Simulation summary

1. Au6Pd2Sc (C2/m, No. 12): r2SCAN stiffness matrix element C44 51.2 GPa, stiffness matrix element C55 41.8 GPa, stiffness matrix element C66 63.2 GPa, stiffness matrix element C15 1.2 GPa, stiffness matrix element C25 0.3 GPa, stiffness matrix element C35 2.2 GPa
2. Er3Au3Sb4 (I-43d): r2SCAN stiffness matrix element C11 147 GPa, stiffness matrix element C12 61.4 GPa, stiffness matrix element C44 44.1 GPa
3. ordered La2In0.5Al0.5 (C2/m, No. 12): r2SCAN stiffness matrix element C44 28.0 GPa, stiffness matrix element C55 22.2 GPa, stiffness matrix element C66 25.6 GPa, stiffness matrix element C15 -11.6 GPa, stiffness matrix element C25 -5.2 GPa, stiffness matrix element C35 3.1 GPa
4. ordered NbGa1.5Al1.5 (P-4m2, No. 115): r2SCAN stiffness matrix element C11 268 GPa, stiffness matrix element C12 94.6 GPa, stiffness matrix element C13 56.5 GPa, stiffness matrix element C33 280 GPa, stiffness matrix element C44 104 GPa, stiffness matrix element C66 132 GPa
5. C12H22CoN4O6 (P-1, No. 2): r²SCAN+rVV10 stiffness matrix element C44 8.0 GPa, stiffness matrix element C55 11.5 GPa, stiffness matrix element C66 7.7 GPa, stiffness matrix element C14 -1.5 GPa, stiffness matrix element C15 -0.3 GPa, stiffness matrix element C16 -0.6 GPa
6. CaPO3F·2H2O (P-1, No. 2): r²SCAN+rVV10 stiffness matrix element C11 96.1 GPa, stiffness matrix element C12 26.3 GPa, stiffness matrix element C13 49.8 GPa, stiffness matrix element C22 74.3 GPa, stiffness matrix element C23 23.3 GPa, stiffness matrix element C33 74.3 GPa
7. CaGa2Cl8 (C2/m): r²SCAN+rVV10 stiffness matrix element C44 3.8 GPa, stiffness matrix element C55 4.6 GPa, stiffness matrix element C66 4.2 GPa, stiffness matrix element C15 -5.5 GPa, stiffness matrix element C25 -0.4 GPa, stiffness matrix element C35 2.6 GPa
8. Sr2DyRuO6 (P21/c): r2SCAN stiffness matrix element C46 4.9 GPa
9. SrBi2Se4 (Cmcm): r²SCAN+rVV10 stiffness matrix element C44 15.2 GPa, stiffness matrix element C55 19.0 GPa, stiffness matrix element C66 39.1 GPa
10. MgFeRh14 (P4/mmm): r2SCAN stiffness matrix element C11 450 GPa, stiffness matrix element C12 115 GPa, stiffness matrix element C13 183 GPa, stiffness matrix element C33 368 GPa, stiffness matrix element C44 166 GPa, stiffness matrix element C66 98.2 GPa
11. Cr4Mn5Al (P4/mmm): r2SCAN stiffness matrix element C11 116 GPa, stiffness matrix element C12 80.3 GPa, stiffness matrix element C13 50.8 GPa, stiffness matrix element C33 156 GPa, stiffness matrix element C44 98.0 GPa, stiffness matrix element C66 94.4 GPa
12. Ga2Pt4Ca3 (C2/m, No. 12): r2SCAN stiffness matrix element C44 43.0 GPa, stiffness matrix element C55 26.6 GPa, stiffness matrix element C66 27.4 GPa, stiffness matrix element C15 4.6 GPa, stiffness matrix element C25 3.6 GPa, stiffness matrix element C35 10.6 GPa
13. Pd9ZrHf2 (P4/mmm, No. 123): r2SCAN stiffness matrix element C11 281 GPa, stiffness matrix element C12 150 GPa, stiffness matrix element C13 149 GPa, stiffness matrix element C33 281 GPa, stiffness matrix element C44 101 GPa, stiffness matrix element C66 102 GPa
14. BaBiO5As (C2/m, No. 12): r2SCAN (remark: elastically unstable) stiffness matrix element C11 128 GPa, stiffness matrix element C12 79.5 GPa, stiffness matrix element C13 35.7 GPa, stiffness matrix element C22 105 GPa, stiffness matrix element C23 19.8 GPa, stiffness matrix element C33 79.5 GPa
15. TiVMoIr (F-43m): r2SCAN stiffness matrix element C11 471 GPa, stiffness matrix element C12 136 GPa, stiffness matrix element C44 96.4 GPa
16. Ta3TiN4 (Pm-3m, No. 221): r2SCAN stiffness matrix element C11 730 GPa, stiffness matrix element C12 148 GPa, stiffness matrix element C44 86.7 GPa